Simulation summary

Formula & Symmetry & Case & Method & Remark & Result \\
\hline
NaV$_{3}$O$_{8}$ & No. 11 & Hf on the vanadium site (5-fold site), x_Hf = 16.7% & GGA-PBE & doubtful: the moment doesn't fit the electron count, so bands are partly filled on this k-mesh & net spin magnetic moment per cell 0.557 Bohr magnetons; maximum site-projected spin moment 0.538 Bohr magnetons \\
MgGeN$_{2}$ & No. 156 & neutral N monovacancy (next to 1 Ge), cell size N$_{atoms}$ = 36 & vdW-DF2 & doubtful & net spin magnetic moment per cell 0.008 Bohr magnetons; maximum site-projected spin moment 0.001 Bohr magnetons \\
NaFeF$_{3}$ & No. 63 & neutral interstitial H atom, cell size N$_{atoms}$ = 30 & GGA-PBE & - & net spin magnetic moment per cell 23 Bohr magnetons; maximum site-projected spin moment 3.356 Bohr magnetons \\
CsK3Br4 & Im-3m & Se substituting for Br, 25% Se & r²SCAN & - & net spin magnetic moment per cell 1 Bohr magnetons; maximum site-projected spin moment 0.509 Bohr magnetons \\
ilmenite-type LiAsO$_{3}$ & - & N on the O site, 1-in-24 replacement & GGA-PBEsol & - & net spin magnetic moment per cell 0.999 Bohr magnetons; maximum site-projected spin moment 0.565 Bohr magnetons \\
cubic BaZrO$_{3}$ & - & vanadium on the Zr site, 1-in-8 replacement & optB88-vdW & - & net spin magnetic moment per cell 1 Bohr magnetons; maximum site-projected spin moment 0.879 Bohr magnetons \\
Hf$_{2}$ZrSi$_{3}$N$_{8}$ & No. 1 & neutral N monovacancy (site 8 of 8), cell size N$_{atoms}$ = 28 & GGA-PBEsol & - & net spin magnetic moment per cell 0.999 Bohr magnetons; maximum site-projected spin moment 0.090 Bohr magnetons \\
β-Si$_{3}$N$_{4}$ & - & neutral N monovacancy (site 1 of 2), cell size N$_{atoms}$ = 42 & PBEsol+D3(BJ) & - & net spin magnetic moment per cell 1 Bohr magnetons; maximum site-projected spin moment 0.208 Bohr magnetons \\
W$_{2}$S$_{3}$Se & No. 187 & Sb on the S site (site 3 of 3), 1-in-18 replacement & PBE+D3(BJ) & doubtful: the moment doesn't fit the electron count, so bands are partly filled on this k-mesh & net spin magnetic moment per cell 0.578 Bohr magnetons; maximum site-projected spin moment 0.080 Bohr magnetons \\
Pb4S2SeTe & P2/m & neutral Pb-on-S antisite (site 1 of 2), 32-atom cell & DFT-LDA & doubtful: the moment doesn't fit the electron count, so bands are partly filled on this k-mesh & net spin magnetic moment per cell 1.133 Bohr magnetons; maximum site-projected spin moment 0.312 Bohr magnetons \\
Hf$_{2}$ZrS$_{3}$Se$_{3}$ & No. 156 & Sb on the S site (site 3 of 3), 1-in-12 replacement & PBE+D3(BJ) & doubtful & net spin magnetic moment per cell 0.336 Bohr magnetons; maximum site-projected spin moment 0.056 Bohr magnetons \\
Mo$_{2}$Se$_{3}$Te & No. 156 & In on the Mo site (next to 3 Se and 3 Te), 1-in-8 replacement & DFT-LDA & doubtful & net spin magnetic moment per cell 0.000 Bohr magnetons; maximum site-projected spin moment 0.000 Bohr magnetons \\
In$_{2}$GaAl$_{3}$N$_{6}$ & No. 8 & neutral N monovacancy (next to 3 Al and 1 In), cell size N$_{atoms}$ = 36 & revPBE+D3 & doubtful & net spin magnetic moment per cell 0.336 Bohr magnetons; maximum site-projected spin moment 0.042 Bohr magnetons \\
IrCo$_{2}$CuAl$_{4}$ & No. 166 & Au on the Cu site, 1-in-4 replacement & GGA-PBEsol & doubtful & net spin magnetic moment per cell 0.955 Bohr magnetons \\
CdZn$_{2}$Se$_{3}$ & No. 156 & Cu on the Cd site (site 2 of 2), 1-in-6 replacement & r²SCAN & doubtful: the moment doesn't fit the electron count, so bands are partly filled on this k-mesh & net spin magnetic moment per cell 0.555 Bohr magnetons; maximum site-projected spin moment 0.206 Bohr magnetons \\
layered perovskite Cs$_{3}$Sb$_{2}$Br$_{9}$ & - & Sn on the Sb site, 1-in-4 replacement & GGA-PBEsol & doubtful: the moment doesn't fit the electron count, so bands are partly filled on this k-mesh & net spin magnetic moment per cell 0.778 Bohr magnetons; maximum site-projected spin moment 0.231 Bohr magnetons \\